With ωB97M-V/SMD//B3LYP-D4, we obtain for aqueous Si–O scission in a Si(OH)2F-OSiH3 cluster used to model SiO2 (H2O as the attacking species, H2PO4⁻ as the assisting anion) (microsolvated by 3 extra waters, 1 mol/L etchant, associative route) (remark: this method missed its lab check; in ωB97M-V/SMD it lies below a neighboring minimum, so is no barrier from that side) a Gibbs energy of the second transition state relative to the separated reactants (H transfer, 25 °C) of 31.0 kJ/mol.

With LC-ωPBE-D3(BJ)/SMD//B3LYP-D4, we obtain for F⁻ attack on a Si(GeH3)3-GeH3 cluster representing SiGe with Si–Ge bond rupture in aqueous medium (microsolvated by 3 extra waters, 1 mol/L etchant, associative route) (remark: this method missed its lab check; no saddle was found, so a constrained structure stands in for it) a Gibbs energy of the second transition state relative to the separated reactants (Si-Ge breaks, 25 °C) of 120.3 kJ/mol.

With r2SCAN-D4/SMD//B3LYP-D4, we obtain for the aqueous cleavage of the Si-O bond of Si(OH)2F-OSiH3 (a cluster model of SiO2) by acid hydrolysis with H3O⁺ (1 further explicit water, etchant at 1 mol/L, associative path) (remark: this method missed its lab check; a structure keeps a stray imaginary mode; with so few waters the separated reactants lie too high, so the etchant seems too reactive) a Gibbs energy of the second transition state relative to the separated reactants (Si-O breaks and H transfer, 25 °C) of 82.9 kJ/mol.

Calculations on the acid hydrolysis of the Si-O bond in the silicon oxynitride cluster model Si(NH2)(OH)2-OSiH3 by aqueous H3O⁺ (microsolvated by 3 extra waters, 1 mol/L etchant, associative route) with ωB97M-V/SMD//B3LYP-D4 (remark: this method missed its lab check; in ωB97M-V/SMD it lies below a neighboring minimum, so is no barrier from that side) yield a Gibbs energy of the second transition state relative to the separated reactants (H transfer, 25 °C) of 1.9 kJ/mol.